chlorinated monoclinic HfO2(-111), with 9.2 Cl per nm², reaction Hf* + Cl* + HI(g) → HfI* + HCl(g) at a top Hf atom (originally bonded to 4 O and 3 Cl), 1.31 nm² cell | rev-vdW-DF2//r2SCAN+rVV10 (remark: not checked against measurements; includes the strain of a crowded layer; may include a rearrangement of the surface) | reaction energy of ligand uptake: -0.22 eV
amorphous HfF4, reaction Hf* + F* + SiH4(g) → HfH* + SiH3F(g) at a top Hf atom (originally bonded to 6 F), 1.39 nm² cell | ωB97M-V//r2SCAN+rVV10 (remark: not checked against measurements; one site of one small amorphous model) | reaction energy of ligand uptake: 1.08 eV
β-ZrF4(100) with one added ZrF4 unit, reaction Zr(CH3)3* + F* + Al(CH3)3(g) → Zr(CH3)4* + AlF(CH3)2(g) at the added Zr atom (originally bonded to 6 F), 1.54 nm² cell | r2SCAN+rVV10 (remark: not checked against measurements) | reaction energy of ligand uptake: 0.77 eV
a-AlF₃, reaction Al(Me2amd)* + F* + H(Me2amd)(g) → Al(Me2amd)2* + HF(g) (Me2amd = N,N'-dimethylacetamidinate) at a top Al atom (originally bonded to 5 F), 1.39 nm² cell | RPBE//r2SCAN+rVV10 (remark: not checked against measurements; one site of one small amorphous model) | reaction energy of ligand uptake: 1.20 eV
am-Al₂O₃ with 7.2 F per nm² of surface, reaction Al* + F* + HI(g) → AlI* + HF(g) at a top Al atom (originally bonded to 2 O and 2 F), 1.11 nm² cell | RPBE//r2SCAN+rVV10 (remark: not checked against measurements; one patch of a glass that a learned potential made; the surface is metastable, as it has a lower form) | reaction energy of ligand uptake: 0.46 eV
am-SiO₂ with 4.1 F per nm² of surface, reaction Si* + F* + SiI4(g) → SiI* + SiFI3(g) at a top Si atom (originally bonded to 3 O and 1 F), 1.45 nm² cell | rev-vdW-DF2//r2SCAN+rVV10 (remark: not checked against measurements; one patch of a glass that a learned potential made) | reaction energy of ligand uptake: 0.24 eV
(111)-oriented bixbyite Y₂O₃ with a clean surface, reaction Y(HCOO)* + HCOOH(g) → Y(HCOO)2* + H* (on O) at a top Y atom (originally bonded to 5 O), 1.94 nm² cell | r2SCAN+rVV10 (remark: not checked against measurements; a state may be metastable) | reaction energy of ligand uptake: -2.31 eV
ZrO₂(1̄11) (monoclinic phase, bare surface), reaction Zr(acac)2* + Hacac(g) → Zr(acac)3* + H* (on O) at a top Zr atom (originally bonded to 6 O), 1.33 nm² cell | rev-vdW-DF2//r2SCAN+rVV10 (remark: not checked against measurements; a state may be metastable; crowded by its periodic images; the last uptake includes an O atom's return to its site) | reaction energy of ligand uptake: -0.29 eV
a-GaF₃, reaction Ga(CH3)2* + F* + CH4(g) → Ga(CH3)3* + HF(g) at a top Ga atom (originally bonded to 5 F), 1.39 nm² cell | r2SCAN+rVV10 (remark: not checked against measurements; a state may be metastable; one site of one small amorphous model) | reaction energy of ligand uptake: 1.79 eV
(100) crystal plane of beta-phase ZrF₄, as a surface, reaction Zr* + F* + NH3(g) → Zr(NH2)* + HF(g) at a top Zr atom (originally bonded to 6 F), 1.54 nm² cell | HSE06-D3(BJ)//r2SCAN+rVV10 (remark: not checked against measurements) | reaction energy of ligand uptake: 0.78 eV
bare wurtzite ZnO(10-10), reaction ZnCl2(CH3CN)* + CH3CN(g) → ZnCl2(CH3CN)2* at a top Zn atom (originally bonded to 3 O), 1.34 nm² cell | ωB97M-V//r2SCAN+rVV10 (remark: not checked against measurements; a state may be metastable) | reaction energy of ligand uptake: -0.48 eV
amorphous HfOF2, reaction Hf(CH3)3* + F* + CH4(g) → Hf(CH3)4* + HF(g) at a top Hf atom (originally bonded to 6 F), 1.39 nm² cell | ωB97M-V//r2SCAN+rVV10 (remark: not checked against measurements; one site of one small amorphous model) | reaction energy of ligand uptake: 2.51 eV
Co(0001) with an adatom, reaction Co* + Htfac(g) → Co(tfac)* + 0.5 H2(g) (tfac = trifluoroacetylacetonate) at the added Co atom (originally bonded to 3 Co), 1.31 nm² cell | r2SCAN+rVV10 (remark: not checked against measurements) | reaction energy of ligand uptake: -1.99 eV
YF3(010), reaction Y* + F* + Hhfac(g) → Y(hfac)* + HF(g) at a top Y atom (originally bonded to 8 F), 1.66 nm² cell | r2SCAN+rVV10 (remark: not checked against measurements) | reaction energy of ligand uptake: -0.30 eV
LaF₃ surface with (0001) orientation, reaction La* + CO(g) → La(CO)* at a top La atom (originally bonded to 9 F), 1.33 nm² cell | rev-vdW-DF2//r2SCAN+rVV10 (remark: not checked against measurements) | reaction energy of ligand uptake: -0.31 eV
ScF3(100) at its fivefold site, reaction ScBr* + F* + SiBr4(g) → ScBr2* + SiFBr3(g) at a top Sc atom (originally bonded to 5 F), 1.62 nm² cell | RPBE//r2SCAN+rVV10 (remark: not checked against measurements; a state may be metastable) | reaction energy of ligand uptake: 0.20 eV